Crystal  Symmetry  System  Theory  Remark  Result
amorphous indium gallium zinc oxide with an atomic ratio of In:Ga:Zn = 1:1:2  -  Zn atom (neighbours O at 1.87, 1.87 and 1.92 Å; nearest metal Zn at 2.83 Å; 2.45 Å from the defect) at an O vacancy (charge +2; the missing O was bonded to 2 In, 1 Ga and 1 Zn; nearest metals In at 2.3 Å, Zn at 2.5 Å, Ga at 2.8 Å, In at 2.8 Å and Ga at 3.0 Å)  r2SCAN ΔSCF  not checked against measurements; a learned potential made the glass; without the cell's charged background, about 0.2 eV higher per unit of positive charge  Zn 2p XPS binding energy shift vs. the mean over Zn atoms in the defect-free film 1.00 eV
amorphous indium gallium zinc oxide with an atomic ratio of In:Ga:Zn = 1:4:1  -  H atom (of a hydroxyl; nearest O at 0.974 and 2.01 Å; its O has In at 2.11 Å (which has 5 O), In at 2.17 Å (5 O)) at interstitial H (charge -1; as a hydroxyl; nearest metals Ga at 2.5 Å, In at 2.7 Å, In at 2.8 Å, In at 3.2 Å and Ga at 3.2 Å)  r²SCAN  such values missed their lab check, which had only other elements; a learned potential made the glass; metals trap two of the electrons, and in HSE06 such forms are almost never as stable as charge +1  nuclear quadrupole coupling constant C_Q of ²H 0.268 MHz; asymmetry parameter η of the electric field gradient tensor 0.09
OH-terminated α-cristobalite SiO2(101) with 4.9 single Si-OH groups per nm²  -  band of the O-H stretch of weakly hydrogen-bonded OH bonded to Si (the lower in wavenumber of 2 such; one mode per cell) at the reacting site after the step Sn-O-H* + HfCl4 → Sn-O-HfCl3* + HCl (earlier: SnCl4 binds at O-H and loses Cl as HCl, then H2O replaces the grafted group's Cl with OH, releasing HCl (three times)), 1.6 nm² surface cell  PBEsol  not checked against measurements; the product may have lower forms; rough, from few k-points  infrared intensity per cell, sum of the two in-plane polarizations 500 km/mol
silicon-I  -  gold at a substitutional site complexed with carbon at an interstitial site, μ_tot(q = 0) = 1 μB, μ_tot(q = -1) = 0 μB  HISS + one-dimensional multiphonon theory with HSE06 coupling  the spin is unsure; the same atoms are lower as another defect; may be a broken-symmetry spin state; from an extrapolated curve; other routes probably dominate; such values missed their lab check badly, and real capture can be far faster  electron capture cross-section σn at 300 K via direct multiphonon emission, defect charge q = 0 before capture 1.7e-24 cm²
β-silicon nitride  #176  substitutional germanium on the silicon site complexed with substitutional germanium on the silicon site, μ_tot(q = -1) = 1 μB, μ_tot(q = -2) = 0 μB, q = -1 in a metastable atomic configuration  DD-r2SCAN  it has rearranged away from the named sites; one charge is never the lowest (negative U); such barriers missed their lab check, and real ones can be far lower  Marcus barrier for electron capture in charge state -1 0.49 eV; ΔEb for h⁺ capture (Marcus), initial charge state -2 1.06 eV
adsorbate-free Si0.5Ge0.5(100) with p(2×2) dimer buckling  -  one impact of a neutral 50 eV Ar atom, incident 55° off normal, on a line 1.65 Å from Ge at the top and 1.99 Å from Ge 1.5 Å below the top, slab at 0 K, depth measured down from the highest host atom, negative above it  r2SCAN molecular dynamics  one trajectory, not a mean  kinetic energy carried by the projectile 121.2 fs into the trajectory 34.95 eV
gaseous MnCp(CO)2(PF3)⁺  -  doublet, cation of: dicarbonyl(cyclopentadienyl)(trifluorophosphine)manganese  ωB97X-D3(BJ)  -  Cg–Mn–P angle (Cg = Cp ring centroid) 119 degrees
Ni-for-Al substitution at the coincidence-site-lattice interface of θ-CuAl2(001) (Al-terminated) and α-quartz SiO2(0001) (O-terminated)  -  1.08 nm² of interface per solute atom, surface cell ratio 3:5, relative rotation 15°, residual SiO2 strain 3.5% / -0.4%  r²SCAN  not checked against measurements; an idealized interface, with no sites tried inside the SiO2; the partner has distorted; may depend strongly on the coverage; the conductor would break within itself first; the fracture surfaces are metastable; the bare oxygen-rich face may have a lower form  ΔEFS of a substitutional solute, bulk CuAl2 site to CuAl2 fracture surface (negative if bound) -0.42 eV
(100)-oriented Rh2Si surface  #62  Co2Si-type structure, axes b < a < c, 16.4 Å slab, relaxed in the 1×1 cell, cut between atomic planes 0.72 Å apart, with Rh outermost on both sides, on one of the slab's two faces, for the Si atom 0.89 Å below the outermost atom  r²SCAN  -  outward displacement from the ideal bulk position 0.48 Å; magnitude of the lateral shift from the unrelaxed bulk position 0.07 Å; Bader charge 0.88 e; shortest Si-Rh interatomic distance 2.402 Å
bare, unpassivated (10-10) GaN  -  surface Ga atom (bonded to 3 N, and to O of the adsorbate; level with the adsorbate-free surface's top heavy atom; one of 2 alike) beside reacted HCOOH (split into CHO2 (on Ga) and H (on N)), areal coverage of 1.01 per square nanometer  HSE06 ΔSCF on r2SCAN+rVV10 geometries  its lab check passed, but had no case like this; other products may be lower  Ga 2p3/2 BE shift from the substrate signal 0.28 eV
PtS2/Al2Te3 heterobilayer with polar α-In2Se3-type Al2Te3  -  2×2/√3×√3 supercell rotated by 30°, polar layer strained to match, change as the dipole flips from pointing away from PtS2 to pointing toward it  rev-vdW-DF2  not checked against measurements; rough, as the gap is nearly or fully closed  change in the electrostatic potential jump across the slab (upper minus lower vacuum) 2.371 V; variation of the conduction band offset (CBO), taken as PtS2 minus the polar layer -1.240 eV; relative electrostatic potential shift ΔV_avg (PtS2 atomic-site average minus polar-layer atomic-site average) 1.127 V
amorphous Ga-Zn oxide (Ga:Zn = 1:5)  -  O atom (bonded to 3 Zn; 2.94 Å from the defect) at an O vacancy holding one H (charge -1; as H on metal; the missing O was bonded to 1 Ga and 2 Zn; nearest metals Ga at 1.5 Å, Zn at 1.5 Å, Zn at 1.9 Å, Zn at 3.1 Å and Zn at 3.2 Å)  r²SCAN  not checked against measurements; a learned potential made the glass; it may ionize in a larger cell; metals trap two of the electrons, and in HSE06 such forms are almost never as stable as charge +1; without the cell's charged background, about 0.2 eV higher per unit of positive charge; with the core hole its sign may differ  initial-state oxygen 1s core-electron binding energy minus its mean value in the film without defects -1.07 eV; O 1s binding energy shift in the initial-state approximation, relative to the same atom without the defect -0.21 eV
aqueous cleavage of the Si-B bond of SiH2(OH)-BH3⁻ (a cluster model of boron-doped silicon) by F⁻ with NH4⁺  -  extra explicit H2O: 3, etchant: 1 mol/L, preassociated, pathway: direct, no adduct  ωB97M-V/SMD//B3LYP-D4  this method missed its lab check  G_rel of the product complex (25 °C, reference: infinitely separated reactants) -65.5 kJ mol⁻¹
wurtzite AlN  P63mc  Ca on Al's site next to interstitial H, charge -1, spin 1/2, about Cs symmetry, nucleus: N with 3 Al at 1.82 to 1.85 Å and 1 Ca at 2.21 Å, 2.13 Å from the atom with the most spin, mean of 2 alike  DD-PBE0 on HSE06 geometries  this charge is never the stable one  isotropic part of the nitrogen-14 hyperfine tensor 17.3 MHz; ¹⁴N anisotropic hyperfine constant b (A∥ = a + 2b) 6.01 MHz; ¹⁴N nuclear quadrupole coupling constant -1.22 MHz; site spin magnetisation (Voronoi-cell integration) 0.111 electrons
amorphous In-Ga-Zn oxide (In:Ga:Zn = 2:1:3)  -  In atom (bonded to 6 O at 2.10 to 2.37 Å), defect-free, quenched sample 3  r2SCAN with semicore states  such values missed their lab check, which had only other elements; a learned potential made the glass; the sign means little, as η is near 1  C_Q(¹¹⁵In) 211 MHz
amorphous In-Ga oxide (In:Ga = 1:1)  -  O atom (neighbours Ga at 1.79 Å (which has 4 O), Ga at 1.89 Å (3 O), Ga at 2.00 Å (5 O); 2.77 Å from the defect) at an O vacancy with one H 3.0 Å away (charge +1; as H on metal; the missing O was bonded to 2 In and 2 Ga; the metals nearest to the vacant site are In at 2.2 Å, Ga at 2.4 Å, Ga at 2.4 Å, In at 2.8 Å and Ga at 3.4 Å)  r²SCAN  not checked against measurements; a learned potential made the glass; without the cell's charged background, about 0.2 eV higher per unit of positive charge; with the core hole its sign may differ  initial-state oxygen 1s core-electron binding energy minus its mean value in the film without defects 0.20 eV; O 1s binding energy shift in the initial-state approximation, relative to the same atom without the defect 0.43 eV